PET-MAD-S 1.6 (machine-learned potential) predicts that Br substituting for Te in ScTlTe2 (R-3m) (1 in 14) has a substitution energy of -0.78 eV.

r²SCAN+rVV10 predicts that Ni substituting for Ge (Ni_Ge) in chalcopyrite ZnGeAs2 (No. 122) (1-in-8 replacement) (remark: doubtful) has a substitution energy of 1.24 eV.

SCAN+rVV10 predicts that Be substituting for In (Be_In) in delafossite InCuO2 (1-in-7 replacement) (remark: doubtful: it includes the strain energy of another functional's geometry) has a substitution energy of -0.16 eV.

PET-OMat-S (machine-learned potential) predicts that Ta substituting for Nb (Ta_Nb) in A15 Nb3Ge (1-in-24 replacement) has a substitution energy of 0.19 eV.

PBEsol gives Sb substituting for Sn (Sb_Sn) in SnGe3Se3Te (No. 160) (1-in-4 replacement) a substitution energy of 1.07 eV.

HSE06 gives Pt substituting for Ni (Pt_Ni) (next to 3 Ge) in Ni2La2GeSi (No. 187) (1-in-8 replacement) a substitution energy of -1.28 eV.

HSE06 gives Ge substituting for Sn (Ge_Sn) in thoreaulite (SnTa2O6) (1-in-4 replacement) a substitution energy of 0.38 eV.

PBEsol gives Rh substituting for Ir (site 1 of 2) in NbWIr3Co3 (Amm2) (1 in 12) a substitution energy of 0.14 eV.

r2SCAN gives Ga substituting for In (Ga_In) in Zr4InN2 (zirconium indium nitride) (No. 63) (1-in-4 replacement) a substitution energy of -0.87 eV.

PET-OMat-S (machine-learned potential) predicts that Cr substituting for Ge (Cr_Ge) in Fe3Ge (iron germanide) (No. 225) (1-in-8 replacement) has a substitution energy of 0.74 eV.

r²SCAN+D3(BJ) gives S substituting for C (S_C) in Al4CO4 (No. 36) (1-in-4 replacement) a substitution energy of 3.17 eV.

vdW-DF3-opt1 predicts that Sb substituting for Se (Sb_Se) in Y2CSe (No. 194) (1-in-8 replacement) (remark: doubtful: it includes the strain energy of another functional's geometry) has a substitution energy of 2.99 eV.

PET-OMat-S (machine-learned potential) predicts that Co substituting for Pd (Co_Pd) (10-fold site) in CaPd12 intermetallic (No. 191) (1-in-36 replacement) has a substitution energy of 0.03 eV.

r²SCAN+SOC predicts that Si substituting for Ge (Si_Ge) in Sc5Ge2Te2 (No. 64) (1-in-8 replacement) (remark: doubtful: it includes the strain energy of another functional's geometry) has a substitution energy of 0.17 eV.

r²SCAN+D3(BJ) predicts that Sb substituting for Te (Sb_Te) in ordered GaTe0.5Se0.5 (No. 187) (1-in-8 replacement) has a substitution energy of 1.36 eV.

LDA predicts that Co substituting for P (site 1 of 5) in BeP2 (C2/c) (1 in 48) (remark: doubtful: it includes the strain energy of another functional's geometry) has a substitution energy of 2.44 eV.